We ran PBEsol on InScYN3 (P3m1, no. 156) and found that its bulk modulus K is 185 GPa.
Experiment gives unstrained CsBr (cubic, Pm-3m) a bulk modulus of 15.6 GPa (single crystal, 298 K, from single-crystal elastic constants). We ran r²SCAN on cesium bromide (Pm-3m, no. 221) (on the lattice of CsCl) and found that its bulk modulus K is 30 GPa.
We ran SevenNet-l3i5 (machine-learned potential) on Hf2ZrC2N (P-3m1) and found that its bulk modulus K is 235 GPa.
We ran PBEsol on SrMg2Sb2 (P-3m1) and found that its bulk modulus K is 41 GPa.
As measured, Au (Fm-3m) at ambient pressure has a bulk modulus of 169 GPa (298 K). We ran PBEsol on fcc gold (at 4.5 GPa) and found that its bulk modulus K is 202 GPa.
When TiTaC (R3m, no. 160) is calculated with PET-OMat-S (machine-learned potential), the bulk modulus K is 173 GPa.
When wurtzite SiGe (-2.4% biaxial strain in the (0001) plane) is calculated with PBEsol, the bulk modulus K is 96 GPa.
When Li (Im-3m) is measured, the bulk modulus is 11.6 GPa (isothermal). When lithium metal (Fm-3m, no. 225) is calculated with PBEsol, the bulk modulus K is 14 GPa.